Simulation summary

compound, space group, theory, result
KHSe, Cc, DSH, calculated VBM–CBM gap 5.6 eV
tetragonal Ca1 Cd1 Mg2 Se4, I4/mmm, PET-MAD-S 1.6 (machine-learned potential), c44 34.88 GPa; isotropic Poisson ratio (VRH) 0.252; longitudinal sound velocity v_l (polycrystalline) 4.869 km s⁻¹; v_t (polycrystal) 2.802 km s⁻¹; θ_D from the mean sound velocity 327.1 K